monoclinic ZrO2 in P21/c, chlorine-on-oxygen substitution adjacent to a strontium-on-zirconium substitution (Cl_O–Sr_Zr), charge -2, spin 1/2, on the O site with 3 Zr at a mean 2.09 Å, about C1 symmetry, nucleus: Zr with 7 O at 2.06 to 2.30 Å, 3.09 Å from the atom with the most spin / PBEsol on HSE06 geometries (remark: not checked against measurements) / quadrupolar coupling constant of ⁹¹Zr: 14.7 MHz